| crystal | space group | case | method | remark | theoretical bandgap [eV] |
|---|---|---|---|---|---|
| Sb₃Ga₃N₅As | P3m1, no. 156 | -0.5% (0001) biaxial strain | HSE06+D3(BJ) | - | 0.00 |
| TaVW₂C₃ | R3m, no. 160 | - | PBEsol | - | 0.00 |
| SrGa₂AsPO₇ | R3, no. 146 | - | AM05 | - | 3.43 |
| Ti₆RhCu | I4/mmm, no. 139 | - | PBEsol+DMFT | - | 0.00 |
| Ti₃STe₅ | P3m1, no. 156 | +2% (0001) biaxial strain | HSE06+D3(BJ) | - | 0.00 |
| CsSbF4 | C2 | on the lattice of CsAsF4 | rev-vdW-DF2 | - | 4.33 |
| Ag₂YAsO₄ | P2/m, no. 10 | using the Na₂YAsO₄ cell parameters | HSE06 | doubtful | 0.48 |
| Mo3Ru3AgAl | Pmm2 | +4.5% shear strain between [010] and [001] | r2SCAN | - | 0.00 |
| In3Al4AsBi6 | R3m | on the lattice of In3Al4AsSb6 | HSE06 | - | 0.00 |
| Cu₆MnO₈ | Fm3̄m, no. 225 | - | PBEsol | - | 0.00 |
| SnPbCd₂Br₄I₄ | P1̄, no. 2 | +2.25% (100) biaxial strain | B3LYP | - | 3.22 |
| Ca2MgCo2 | Immm | - | HSE06 | - | 0.00 |